S4 Sn1 Ti1 (space group Imma, No. 74) by DFT (r2SCAN) -> E_form -0.9 eV per atom
Sr2PtNiO6 (space group R-3), (11-20) surface, 11.1 Å film by DFT (r2SCAN) (remark: doubtful: the gap is so narrow that the bands may be crossed or inverted) -> theoretical minimum vertical band gap 0.108 eV